## monoclinic Au₈InSn₂ (space group C2/m), (100) surface, slab thickness = 22.1 Å
LDA results
electron work function: 4.63 eV

## monoclinic W₂MoSeS₃Te₂ (space group Cm)
PET-OMAD-S+D3(BJ) (machine-learned potential) results
bulk modulus B_0: 75 GPa

## hexagonal TaNb₃C₂N₂ (space group P6̄m2)
PBEsol results
lowest optical phonon frequency at Γ (imaginary shown as negative): 99.99 1/cm

## delafossite ScAgO₂, (112̄0) surface, slab thickness = 6.4 Å
LDA results
remark: doubtful: it includes the strain energy of another functional's geometry
surface energy: 1.17 J m-2

## MgEr2 (space group I4/mmm)
PBEsol results
V/N: 29.0 Å³ per atom

## WMoGe2Si2 (space group P4/mmm)
PBEsol results
lowest optical phonon frequency at Γ (imaginary shown as negative): 135.8 1/cm

## monoclinic Ti₄C₂O (space group C2/m)
PBEsol+DMFT results
highest long-lived on-site d-electron moment in the paramagnetic (PM) phase: 0.061 μ_B
maximum short-time (τ = 0) d-shell moment: 1.547 μ_B
quasiparticle mass renormalisation: 1.151

## Mg2YPd5 (space group I4/mmm), In substituting for Mg, 1 in 8
PET-OMAD-S (machine-learned potential) results
energy of substitution: 0.08 eV

## monoclinic Lu2O3 (space group C2/m), neutral Li interstitial, 30-atom cell, Lu-rich
r2SCAN results
energy of formation: 2.28 eV

## monoclinic SrSO₃ (space group P2₁/m), (010) surface, slab thickness = 10.5 Å
HSE06@PBE results
computed band gap E_g: 5.42 eV

## Zr5Fe4Co (space group P4/mmm), (110) surface, 4.4 Å film
r2SCAN results
near-Fermi-level density of states (DOS, window half-width ≈ 0.2 eV): 1.000 states/eV per atom
spin polarization near the Fermi level: -40.95 %
maximum atom-resolved spin moment: 2.501 μ_B

## monoclinic Na₂TlFeO₄ (space group P2/m), neutral oxygen-site vacancy (6-fold site), periodic cell with 32 atoms
r2SCAN results
total spin moment m_s of the cell: 0.000 μ_B
maximum atom-resolved spin moment: 3.984 μ_B

## rhombohedral Ag₃Cu (space group R3̄m), (101̄0) surface, slab thickness = 8.1 Å
PBEsol results
near-Fermi-level density of states (DOS, window half-width ≈ 0.2 eV): 0.308 states/eV per atom

## rhombohedral Ta₃WC₃ (space group R3m), (112̄0) surface, slab thickness = 7.7 Å
vdW-DF-C09 results
electron work function: 3.87 eV

## orthorhombic VPd₅ (space group Cmmm), (010) surface, slab thickness = 5.7 Å
r2SCAN results
electron work function: 4.73 eV

## La4GeAs2 (space group I-42d), P substituting for As, 1 in 8
LDA results
remark: doubtful: it includes the strain energy of another functional's geometry
energy of substitution: 0.04 eV

## La₃RhNi₂Sn₃, (101̄0) slab, ~13 Å thick, indexed on the ordered crystal's axes, outermost La replaced by Pr
PBEsol results
near-Fermi-level density of states (DOS, window half-width ≈ 0.2 eV): 1.417 states/eV per atom
spin polarization near the Fermi level: 60.64 %
maximum atom-resolved spin moment: 2.167 μ_B

## rhombohedral VIn₃O₆ (space group R3)
MACE-MPA-0 (machine-learned potential) results
transverse wave speed c_T in a polycrystalline solid: 3.041 km/s
Θ_D (elastic): 438.0 K

## orthorhombic InAlN₂ (space group Pmn2₁), neutral indium-site vacancy (site 1 of 2), periodic cell with 32 atoms
r2SCAN results
total spin moment m_s of the cell: 3 μ_B
maximum atom-resolved spin moment: 0.650 μ_B

## AgSnBi (space group R-3m), (10-11) surface, 11.5 Å film
PBEsol+D3(BJ) results
remark: doubtful: it includes the strain energy of another functional's geometry
surface energy: 0.80 J m-2

## monoclinic Hf₅TiCN₅ (space group Pm), neutral carbon antisite on the nitrogen site (site 4 of 5), 24-site supercell, all Δμ = 0 relative to the elemental phases
PBEsol results
energy of formation: 1.50 eV

## monoclinic CuAlBr₄ (space group C2)
PBEsol results
strong optical absorption onset E_onset at 10 μm⁻¹: 3.696 eV
optical reflectance for 589 nm light: 13.05 %
refractive index at 589 nm: 2.131
k at 589 nm: 0.000
refractive index at 193 nm: 2.626
k at 193 nm: 0.790

## monoclinic Ga₂Te₃ (space group Cc)
r2SCAN results
formation energy per atom: -0.40 eV per atom
lab value: Ga2Te3 (α, F-43m): formation enthalpy -239 kJ/mol, or -0.495 eV/atom

## CdSiPAs (space group I212121)
HSE06 results
Hill shear modulus: 39.36 GPa
polycrystalline Young's modulus (Hill): 100.8 GPa
Hill-averaged Poisson ratio: 0.280
speed of sound (longitudinal, polycrystalline): 5.322 km/s
transverse wave speed c_T in a polycrystalline solid: 2.943 km/s
Θ_D (elastic): 345.8 K